First-principles data

Calculations on Bi replacing Si in Si2N2O [Cmc21, orthorhombic] (charge -2, spin 1/2, about C1 symmetry, nucleus: Bi with 1 O at 2.08 Å and 1 N at 2.24 Å, part of the defect and with the most spin) with HSE06 (remark: this charge is never the stable one; the isotropic part lacks core polarization) yield a Fermi contact hyperfine coupling of ²⁰⁹Bi of -1491 MHz and an anisotropic ²⁰⁹Bi hyperfine constant b (A∥ = a + 2b) of 792 MHz.

Calculations on B bound to the N vacancy in ZrN [Fm-3m, cubic] (B at a site neighboring 6 Zr) with r2SCAN yield a B LVM energy (lowest of 3 modes, fixed host) of 80 meV, an energy quantum of the second-highest of the three localised boron vibrations with the host held fixed of 80 meV and a vibrational quantum hν of B in a rigid host (stiffest of three modes) of 80 meV.

Calculations on RuAl (CsCl prototype), Σ5 (210)[001] symmetric tilt GB, Ni on Ru site (most open Ru substitutional site, solute coverage 1/1.19 nm⁻²) with r2SCAN (remark: not checked against measurements) yield an energy change on moving the solute from a substitutional site in bulk RuAl to the segregation site of 0.35 eV.

With rev-vdW-DF2, we obtain for the step H2* + Br* → HBr* + H* on Mo(321) with a preadsorbed Br coverage of 7.2 nm⁻² (supercell area of 1.11 nm²) (remark: not checked against measurements) a reaction energy E_rxn, non-interacting separate adsorbates of 0.83 eV.

Calculations on N on O's site next to a vacancy of O in rhombohedral LaAlO3 [R-3c] (charge -1) with r2SCAN (remark: such values missed their lab check, which had only other elements) yield an initial-state ΔE_B(La 3d), defective minus perfect crystal, for a single atom 3.5 Å from the defect centre (lower signed value of 2 site types there) of -0.41 eV, an initial-state ΔE_B(La 3d) w.r.t. perfect crystal (one atom at r = 3.5 Å from defect center, higher-valued of 2 site types at this r) of -0.34 eV and a defect-induced change in the 3d binding energy of one lanthanum atom 3.6 Å from the center of the defect (initial-state model, relative to the perfect crystal) of -0.44 eV.

With r2SCAN ΔSCF on r2SCAN+rVV10 geometries, we obtain for a surface Hf atom (bonded to 6 O, and to Cl of the adsorbate; 1.3 Å below the adsorbate-free surface's top heavy atom; one of 4 alike) beside reacted SiMeCl3 (split into CH3Cl2Si (on Hf and O) and Cl (on Hf)) on bare m-HfO2(-111) surface (coverage = 0.76/nm2) (remark: its lab check passed, but had no case like this; other products may be lower; less sure for a transition metal in a compound) an E_B(Hf 4f7/2) − E_B(substrate Hf 4f7/2) of 0.14 eV, an initial-state contribution to the substrate-referenced hafnium 4f7/2 binding-energy shift of 0.11 eV and a Hf 4f7/2 final-state shift vs. the substrate line of 0.03 eV.

With r2SCAN+rVV10 on rescaled PBEsol geometries, we obtain for the Mo solute atom at the (110) surface of W [Im-3m, cubic] (unreconstructed vicinal (5 4 -1) surface, steps along [1-11], terrace width 11.6 Å, one Mo per 8.2 Å of step length, Mo adatom at a terrace site) a local magnetic moment on Mo of 0.0 μB.

Calculations on a Si dangling bond (backed by two Si and one O) with added H near the interface of Al-doped HfO2/SiO2 on Si(001) (0.6 Å deep in Si, interface 1, top SiO2/Si(001) interface) with HSE06 (remark: one site in one model) yield a net spin moment of the cell at charge 0 of 0.00 μB.